Calculated properties

According to DFT-PBE, the (11-20) surface plane of AlCo [P-6m2, hexagonal] (5.4 Å thick film) has a net spin moment of 0.37 μB/atom. At the DFT (LDA) level, SnBiSbTe4 [R3m, rhombohedral] shows a ΔHf of -0.18 eV per atom. According to DFT-PBE, the (11-20) surface of L11 NiCu [R-3m] (3.8 Å film) has a workfunction of 4.47 eV. According to DFT-PBE, Rb4WSeO6 [P3, trigonal] has a calculated E_gap of 2.43 eV. At the DFT-PBEsol level, the (0001) surface of Mg3Au [P63/mmc] (17.1 Å film) (remark: doubtful: it includes the strain energy of another functional's geometry) shows a surface formation energy of 0.97 J m⁻². According to HSE06@PBE, Cs2InAlBr4Cl2 [I4/mmm, tetragonal] has a calculated E_gap of 2.74 eV. According to DFT-PBEsol, the (010) surface plane of ScNbGa2Sb2 [Amm2, orthorhombic] (3.9 Å thick film) has a workfunction of 4.35 eV. According to RPBE, the (11-20) surface plane of ordered ZnS0.6Se0.4 [R3m, rhombohedral] (3.9 Å thick film) has a calculated E_gap of 3.35 eV.